DFT results

crystal, space group, system, functional, remark, formation energy [eV/atom], observed
trigonal ScAlAs2, P3m1, -, DFT-LDA, -, -0.62, -
θ-Ga2Cu, P4/mmm, -, DFT (PBE), -, 0.02, -
cubic Ba2BiTaO6, -, -, BLYP, -, -2.73, -
cubic W3Pt, Pm-3m, -, vdW-DF-cx, doubtful: it includes the strain energy of another functional's geometry, -0.02, -
trigonal VSSe, P-3m1, -, r²SCAN+rVV10, doubtful: it includes the strain energy of another functional's geometry, -0.97, -
NbGe2, I4/mmm, started as Immm, DFT (PBEsol), doubtful: it includes the strain energy of another functional's geometry, -0.36, "NbGe2 (hexagonal, P6222): formation enthalpy = -87.1 kJ/mol (298 K, derived from disproportionation temperature and thermodynamic data)"
Rb4Pd3Ni3S8, C2, -, DFT (PBE), -, -0.75, -
orthorhombic Fe6CoPt, Amm2, -, PET-OMat-S (machine-learned potential), -, -0.05, -
TiTa2Co9, P4/mmm, -, PET-OMat-S (machine-learned potential), -, -0.25, -
tetragonal ordered AsGa0.75Al0.25N2, P-4, -, PET-MAD-S 1.6 (machine-learned potential), -, 0.05, -
FeSnF4, Cmmm, -, DFT (PBE), -, -2.03, -
hexagonal PtGe2, P6/mmm, -, r2SCAN meta-GGA, doubtful: it includes the strain energy of another functional's geometry, 0.40, -
monoclinic PbRu3O8, C2/m, -, DFT (PBE), -, -0.94, -
tetragonal FeSnVO6, P42nm, -, PBE+U, -, -2.00, -
cobalt blue (CoAl2O4), -, -, DFT (PBEsol), not the ground state, -2.39, formation enthalpy = -1948.9 kJ/mol (298 K)
BaMnAsBi, I4/mmm, -, DFT (PBEsol), -, -0.59, -
β-V2H, C2/m, -, PET-OMAD-S (machine-learned potential), -, -0.20, -
cubic Sr2MgReS6, Fm-3m, initially in the Fm-3m phase, DFT (PBE), -, -0.96, -
hexagonal Hf2V, P-6m2, -, PW91, -, 0.21, -
monoclinic ordered TiNiGe0.5Si1.5, Pm, -, RPBE, doubtful: it includes the strain energy of another functional's geometry, -0.36, -
CsZn2Al2, I4/mmm, -, DFT (PBEsol), -, 0.23, -
Ca2ZrTiO6, P4/mmm, -, SevenNet-l3i5 (machine-learned potential), -, -3.04, -
orthorhombic ordered PbS0.25Se0.75, Pmmm, -, DFT (PBE), doubtful: it includes the strain energy of another functional's geometry, -0.56, -
hexagonal InTe, P63/mmc, -, PBEsol+D3(BJ), -, -0.21, InTe (I4/mcm): formation enthalpy = -17.2 kcal/mol (298 K)